{"formula": "LuF3", "sg": "P-3c1", "case": "(0001) face, 10.3-Å-thick slab", "xc": "PET-MAD-S 1.6+D3(BJ) (machine-learned potential)", "E_surf [J/m2]": 0.77}
{"formula": "pyrite-type CoTe2", "case": "(110) face, 4.4-Å-thick slab", "xc": "DFT (LDA)", "density of states within about 0.2 eV of the Fermi energy [states/eV per atom]": 0.978}
{"formula": "alpha-Ga2O3", "sg": "R-3c", "case": "(0001) face, 9.0-Å-thick slab", "xc": "rev-vdW-DF2", "E_vac − E_CBM [eV]": 4.32, "measured": "Ga2O3 (C2/m): electron affinity = 4 eV (approximate)"}
{"formula": "MnCoNi6", "sg": "P4/mmm", "xc": "PBE+rVV10L", "net magnetization [μB per atom]": 1.10}
{"formula": "GeSi2N4", "sg": "Cc", "case": "antimony dopant on a silicon site (SbSi) (site 2 of 2), 1 in every 8 substituted", "xc": "DFT-PBE", "largest atomic spin magnetic moment [Bohr magnetons]": 0.300}
{"formula": "Y2TaNbO8", "sg": "P2", "case": "neutral vacant yttrium site (VY) (site 1 of 2), 24-atom host supercell", "xc": "DFT-PBEsol", "mean outward relaxation of the nearest neighbours around the defect [Å]": 0.164, "maximum atomic displacement in the host lattice [Å]": 0.319}
{"formula": "HfSiO4", "sg": "I-4m2", "xc": "HSE06@PBE", "calculated bandgap [eV]": 5.78, "measured": "HfSiO4 (amorphous): band gap = 6.0 eV"}
{"formula": "Cs2GeI6", "sg": "Fm-3m", "case": "(111) face, 6.5-Å-thick slab", "xc": "DFT-PBEsol", "E_surf [J/m2]": 0.07}
{"formula": "RuIr", "sg": "R-3m", "case": "(11-20) face, 8.1-Å-thick slab", "xc": "DFT-PBEsol", "E_surf [J/m2]": 3.43}
{"formula": "TaSi2", "sg": "I4/mmm", "xc": "DFT-PBE", "electronic DOS g(E_F) [states/eV per atom]": 0.280, "mean Fermi velocity ⟨v_F⟩ [10⁵ m/s]": 7.753}
{"formula": "ZnSiN2", "sg": "P21/c", "xc": "PBE+D3(BJ)", "average electron effective mass [mₑ]": 0.32}
{"formula": "Cu6In3ScGa2O12", "sg": "P-31m", "xc": "DFT-PBEsol", "formation energy per atom [eV per atom]": -1.43}
{"formula": "Ta3NbC2N2", "sg": "I4/mmm", "xc": "DFT-PBEsol", "formation energy per atom [eV per atom]": -0.88}
{"formula": "3R-MoSe2", "sg": "R3m", "case": "sheet, 2 layers", "xc": "rVV10", "mean nearest-neighbour distance [Å]": 2.569, "geometric thickness (center to center of the outermost atoms) [Å]": 9.928, "mean spacing of neighbouring layers [Å]": 6.555}
{"formula": "B1 InN", "xc": "PBE+D3", "density of states within about 0.4 eV of the Fermi energy [states/eV per atom]": 0.031}
{"formula": "Fe5CoNi2", "sg": "Cmm2", "case": "(010) face, 3.8-Å-thick slab", "xc": "DFT-PBEsol", "mean nearest-neighbour distance [Å]": 2.361, "slab thickness between the outermost nuclei [Å]": 1.937, "minimum nearest-neighbour distance [Å]": 2.293}